[PBE] CoBe₃ [#221]: net moment = 0.00 μB/atom
[r²SCAN] Y₂Be₂GeO₇ [#113]: net moment = 0.00 μB/atom
[r²SCAN+rVV10] SnSiO4 [Cmcm]: net moment = 0.00 μB/atom
[r²SCAN] SmRu2CP [Cmcm] (remark: 4f moments left out): net moment = 0.00 μB/atom
[r²SCAN] Ca₄Cu₂ZnSi₃ [#11]: net moment = 0.04 μB/atom
[r²SCAN+U] AcCoO₃ [#221]: net moment = 0.40 μB/atom
[r²SCAN] Sr₂NdNi₄ [#166] (remark: 4f moments left out; the magnetic order is undecided): net moment = 0.00 μB/atom
[r²SCAN+rVV10] α-Cs₃Sb₂Cl₉ [#164]: net moment = 0.00 μB/atom